First-principles data

## (101) surface of α-cristobalite SiO$_2$ with 4.9 Q³ silanols/nm², loss peak (mostly the O-H stretch of hydrogen-bonded OH bonded to Si; the lower in wavenumber of 2 such) in the infrared difference spectrum (after less before, reacting groups only, field normal to the surface, 20 cm-1 line width) of the step Ta-O-H* + HfCl4 → Ta-O-HfCl3* + HCl (earlier: TaCl5 binds at O-H and loses Cl as HCl, then H2O replaces the grafted group's Cl with OH, releasing HCl (four times)), 1.6 nm² cell
r²SCAN+rVV10 results
remark: not checked against measurements; the product may have lower forms
infrared intensity lost (per cell, as that of one line of the same height): 280 km/mol

## otherwise hydrogen-covered germanium (110) face, loss peak (mostly the Ge-H stretch of GeH bonded to three Ge) in the infrared difference spectrum (after less before, reacting groups only, field normal to the surface, 20 cm-1 line width) of the step SiH2Cl2(g) → SiHCl2* + H* (at two bonded surface atoms (bare Ge and bare Ge)), 1.4 nm² cell
r²SCAN+rVV10 results
remark: not checked against measurements; the product may have lower forms
infrared intensity lost (per cell, as that of one line of the same height): 17 km/mol

## otherwise hydrogen-covered silicon (110) face, loss peak (mostly the Ge-H stretch of GeH bonded to Ge and two Si) in the infrared difference spectrum (after less before, reacting groups only, field normal to the surface, 20 cm-1 line width) of the step CH3* + H* → CH4(g) (at two bonded surface atoms (Ge-CH3 and Ge-H)), 1.3 nm² cell
r²SCAN+rVV10 results
remark: not checked against measurements; the product may have lower forms
infrared intensity lost (per cell, as that of one line of the same height): 17 km/mol

## hydroxylated m-HfO$_2$(-111) (2.3 terminal OH and 2.3 μ-OH per nm²), loss peak (mostly the O-H stretch of hydrogen-bonded OH bonded to two Hf) in the infrared difference spectrum (after less before, reacting groups only, field normal to the surface, 20 cm-1 line width) of the step OH* + MeSO3H → O3SMe* + H2O, 1.3 nm² cell
r²SCAN+rVV10 results
remark: not checked against measurements; the product may have lower forms
infrared intensity lost (per cell, as that of one line of the same height): 38 km/mol